[DFT (PBEsol)] HfO2:Ag (Pca2₁, 6.25% cation-site substitution, 4.69% of O sites vacant for charge balance), unstressed, one Hf30Ag2O61 SQS, uniform polarization inversion, polar → tetragonal → reversed polar (remark: the same calculation in r2SCAN+rVV10 missed its lab check; the tetragonal structure is no minimum here, so the path may pass by others; real films switch at far lower fields): homogeneous-switching coercive field from the path's steepest slope, forward = 11.1 MV/cm, theoretical intrinsic coercivity from the steepest slope of the polarization-reversal path, backward = 6.0 MV/cm
[DFT (PBEsol)] Hf0.75Zr0.25O2:La (Pca2₁, 6.25% cation-site substitution, 1.56% of O sites vacant for charge balance), stress-free, one Hf23Zr7La2O63 SQS, homogeneous ferroelectric reversal, oxygen shifting across the cation planes via the Pbcm phase (remark: the same calculation in r2SCAN+rVV10 missed its lab check; real films switch at far lower fields): homogeneous-switching coercive field from the path's steepest slope, forward = 17.8 MV/cm, theoretical intrinsic coercivity from the steepest slope of the polarization-reversal path, backward = 17.2 MV/cm
[r2SCAN+rVV10] Ca-Ti co-doped wurtzite AlN with 16.7% Ca and 16.7% Ti on the cation sites, (0001) film with εxx = εyy = +3% in the film plane, one Al32Ca8Ti8N48 SQS supercell, all dipoles reversed together via the layered hexagonal structure (remark: this method missed its lab check; real films switch at far lower fields): homogeneous-switching coercive field from the path's steepest slope, forward = 18.3 MV/cm, theoretical intrinsic coercivity from the steepest slope of the polarization-reversal path, backward = 16.7 MV/cm
[DFT (PBEsol)] nitrogen-doped polar orthorhombic ZrO2 (space group Pca2_1), N on 3.12% of anion sites, compensating V_O on 1.56% of O sites, (111) thin film, ε_biaxial = 0%, Zr32O61N2 supercell, coherent switching by interchange of the polar and spacer layers (remark: the same calculation in r2SCAN+rVV10 missed its lab check; real films switch at far lower fields): homogeneous-switching coercive field from the path's steepest slope, forward = 8.8 MV/cm, theoretical intrinsic coercivity from the steepest slope of the polarization-reversal path, backward = 5.3 MV/cm
[r2SCAN meta-GGA] polar orthorhombic (Pca21) Hf0.5Zr0.5O2 with Y on 12.5% of the cation sites and Mo on 6.25% of the cation sites, stress-free, one quasi-random Hf13Zr13Y4Mo2O64 cell, uniform polarization reversal through the tetragonal structure (remark: the same calculation in r2SCAN+rVV10 missed its lab check; the tetragonal structure is distorted; real films switch at far lower fields): homogeneous-switching coercive field from the path's steepest slope, forward = 8.2 MV/cm, theoretical intrinsic coercivity from the steepest slope of the polarization-reversal path, backward = 8.2 MV/cm
[DFT (PBEsol)] polar orthorhombic (Pca21) HfO2 with La on 6.25% of the cation sites and compensating vacancies on 1.56% of the O sites, with the dopants filling adjacent cation planes in turn, normal to the polar phase's b axis, stress-free, Hf30La2O63 cell, uniform polarization reversal through the tetragonal structure (remark: the same calculation in r2SCAN+rVV10 missed its lab check; the tetragonal structure is distorted; real films switch at far lower fields): homogeneous-switching coercive field from the path's steepest slope, forward = 26.7 MV/cm, theoretical intrinsic coercivity from the steepest slope of the polarization-reversal path, backward = 14.3 MV/cm